Q: What does r²SCAN+rVV10 give for IrSI (Pmmn)?
A: The number of electrons in occupied 5d states per Ir atom is 7.7, the occupied Ir 5d band centre relative to the VBM is -3.49 eV, the number of electrons in occupied 3p states per S atom is 4.3, the occupied S 3p band centre relative to the VBM is -5.51 eV, the number of electrons in occupied 5p states per I atom is 5.1 and the occupied I 5p band centre relative to the VBM is -3.44 eV.

Q: What does r2SCAN meta-GGA give for MnCoZn2 (I4/mmm)?
A: The heat of formation is -0.12 eV per atom.

Q: What does r²SCAN+rVV10 give for Ba4BiAsO (Cmcm)?
A: The K_0 is 39 GPa.

Q: What does HSE06 hybrid DFT give for CsMnScCl6 (P312)?
A: The magnitude of the largest Mn magnetic moment within atomic spheres is 4.50 μ_B.

Q: What does r2SCAN meta-GGA give for LaPdCuAl5 (Imm2)?
A: The unscreened plasma frequency is 4.47 eV, the Fermi-surface rms average of v_F is 6.69 ×10⁵ m/s, the λ × ρ_0 is 17.3 ×10⁻¹⁶ Ω m², the smallest principal plasma frequency is 4.03 eV, the maximum plasma energy ħω_p is 4.98 eV and the figure of merit ρλ along the optimal transport axis is 14.2 ×10⁻¹⁶ Ω m².

Task: estimate the r²SCAN+rVV10 result for CsNaTiTe3 (C2/c).
Answer: mean atomic volume 36.6 A^3/atom

Task: estimate the r2SCAN meta-GGA result for YPd4Au3 (Pmma).
Answer: mean net atomic charge of Y from Bader analysis 1.79 e, mean net atomic charge of Pd from Bader analysis -0.22 e and mean net atomic charge of Au from Bader analysis -0.31 e

Task: estimate the r²SCAN with spin–orbit coupling result for CuGaOS (P2_1/c).
Answer: hole-band spin splitting 0.00 meV, α (VB spin splitting) 0.00 eV Å, spin-splitting energy ΔE (CB) 0.00 meV and spin-splitting strength α in the conduction band 0.00 eV Å

Q: What does r2SCAN meta-GGA give for ScPd12In3 (P4/mmm)?
A: The reflectance at 450 nm is 57 %, the reflectance at 550 nm is 67 %, the reflectance at 633 nm is 61 % and the reflectance at 650 nm is 60 %.

Q: What does r²SCAN with spin–orbit coupling give for CaYAgSe3 (P2_1/m)?
A: The hole-band spin splitting is 0.00 meV, the α (VB spin splitting) is 0.00 eV Å, the spin-splitting energy ΔE (CB) is 0.00 meV and the spin-splitting strength α in the conduction band is 0.00 eV Å.

Task: estimate the r2SCAN meta-GGA result for Tl3Pu2TiS6 (C2/m).
Answer: N_v at 300 K 2.2e+20 cm⁻³, energy separation to the next valence band of the same spin 0.00 eV and ΔE to VB top of opposite spin 1.02 eV

Task: estimate the r²SCAN+rVV10 result for FrSrAs (P4/nmm).
Answer: electron DOS mass m_de 0.20 m₀, CB effective density of states at 300 K 2.3e+18 cm⁻³, energy offset of the second conduction band from the first 0.46 eV, effective hole mass 1.0 m₀, density of states effective mass of holes 2.7 m₀ and N_v at 300 K 1.1e+20 cm⁻³